First-principles data

Task: estimate the r2SCAN-D4/SMD//B3LYP-D4 result for the aqueous cleavage of the Si-O bond of Si(OH)3-OSiH3 (a cluster model of SiO2) by H3PO4 with H3O⁺ (3 further explicit waters, etchant at 1 mol/L, its parts already together, an alternative to the lowest path found, associative path) (remark: this method missed its lab check).
Answer: Gibbs energy barrier at 25 °C (largest rise from the reactants or any minimum reached first) 67.9 kJ/mol

Task: estimate the optB88-vdW//rev-vdW-DF2 result for *CH3C(CH2)CH2 → *CH3C(CH)CH2 + *H over Mo(110) (remark: the same calculation in rev-vdW-DF2 missed its lab check).
Answer: activation barrier from the adsorbed reactant 0.54 eV

Q: What does transition-state theory on HSE06-D3(BJ)//r2SCAN+rVV10 give for the reaction SiH3CH3(g) → SiH2CH3* + H* (dissociative adsorption; SiH2CH3 goes to the Si rest atom and H to the Si adatom) at an adatom and the nearest rest atom (bare Si and bare Si) on clean Si(111)-2×2 with adatoms (1.54 nm² cell) (remark: r2SCAN+rVV10 missed its lab check on barriers)?
A: The log10 of the rate of crossing the barrier in s⁻¹ (from the gas at 1 Torr, per free site, 400 °C) is -0.3, the log10 of the rate of crossing the barrier in s⁻¹ (from the gas at 1 Torr, per free site, 600 °C) is 0.4, the log10 of the rate of crossing the barrier in s⁻¹ (from the gas at 1 Torr, per free site, 800 °C) is 0.8, the log10 of the rate of crossing the barrier in s⁻¹ (from the gas at 1 Torr, per free site, 1000 °C) is 1.2, the log10 of the rate constant of crossing the barrier in s⁻¹ (from the adsorbed state, 400 °C) is 6.3 and the log10 of the rate constant of crossing the barrier in s⁻¹ (from the adsorbed state, 600 °C) is 7.5.

Task: estimate the transition-state theory on rev-vdW-DF2//r2SCAN+rVV10 result for butanoic acid adsorbed on amorphous Si3N4 surface with 4.3 NH2 nm⁻² and 4.3 NH nm⁻² (cell footprint 1.16 nm², gas pressure set to 10 Pa) (remark: not checked against measurements; one patch of a glass that a learned potential made; the slab has a lower form).
Answer: log10 of the equilibrium fractional coverage by the intact molecule, ignoring reactions (250 °C) -4.6

Task: estimate the r2SCAN+rVV10 result for a vacuum-separated HfO2 (-101) slab containing 8 cation layers and constructed from the monoclinic structure (space group P21/c) (under +1.5% biaxial strain, clean surfaces) (remark: not checked against measurements; the k-mesh can miss a band edge).
Answer: ionisation energy (mean of both faces) 6.64 eV, electron affinity (mean of both faces) 1.88 eV and computed band gap (counting any surface states) 4.76 eV

Q: What does transition-state theory on optB88-vdW//r2SCAN+rVV10 give for the reaction BuSH → SBu* + H* (by S-H scission, opening one of the surface's Si-Ge bonds; BuSH = butanethiol) on Si0.5Ge0.5(100), with OH on each dimer's Si and H on its Ge, on alternate sides of the row (cell footprint 1.22 nm², gas pressure set to 10 Pa) (remark: r2SCAN+rVV10 missed its lab check on sticking probabilities; one random arrangement of the alloy; the product can fall back, so it assumes a further step that takes 1 s)?
A: The log10 of the net rate per site in s⁻¹, ignoring competing reactions (150 °C) is -6.3, the log10 of the net rate per site in s⁻¹, ignoring competing reactions (250 °C) is -5.9, the log10 of the net rate per site in s⁻¹, ignoring competing reactions (350 °C) is -7.1 and the log10 of the net rate per site in s⁻¹, ignoring competing reactions (450 °C) is -8.0.

Q: What does HSE06 + transition-state theory with a kT/h prefactor give for normal O site near the interface of an amorphous SiO2 film on amorphous InGaZnO4 (model 2) (2.1 Å into the amorphous InGaZnO4 from interface 2, total charge +1, reaction: O-H → H on another O, sought towards the channel's middle) (remark: one path at one site in one model; an end point may not be fully relaxed; not checked against measurements)?
A: The log10 of the zero-point-corrected reverse rate per second (at 125 °C) is -7.2 and the log10 of the zero-point-corrected reverse rate per second (at 400 °C) is 1.2.

Q: What does DFT-r2SCAN give for an O atom (neighbours Zn at 1.95 Å (which has 3 O), Zn at 1.95 Å (4 O), In at 2.08 Å (5 O); 3.38 Å from the defect) at an O vacancy (charge 0; the missing O was bonded to 1 In, 1 Ga and 2 Zn; nearest metals In at 1.9 Å, Zn at 2.0 Å, Zn at 2.2 Å, Ga at 2.3 Å and Zn at 3.6 Å) in InGaZnO4 (amorphous, low density, 5.53 g/cm³) (remark: not checked against measurements; a learned potential made the glass; with the core hole its sign may differ)?
A: The initial-state O 1s binding-energy shift (relative to its element's mean in the defect-free film) is -0.46 eV and the initial-state O 1s binding-energy shift (relative to the same atom without the defect) is -0.69 eV.